Calculations on a neutral H interstitial in ZnSn2 [Fm-3m] (24-atom cell) with r2SCAN (remark: doubtful) yield a density of states within about 0.4 eV of the Fermi level of 0.364 states/eV per atom.

With r2SCAN, we obtain for a neutral tantalum-site vacancy (V$_{Ta}$) (site 1 of 3) in Ta$_{3}$WMo$_{8}$ [P1, #1] (24-atom cell) a density of states within about 0.4 eV of the Fermi level of 0.633 states/eV per atom.

Calculations on Pd2Pt7AuAg [Cm] with LDA yield a density of states within about 0.4 eV of the Fermi level of 1.322 states/eV per atom.

With PBEsol+D3(BJ), we obtain for tin substituting for germanium (Sn$_{Ge}$) in CuGePS [R3m, #160] (1 in 13) a density of states within about 0.4 eV of the Fermi level of 0.121 states/eV per atom.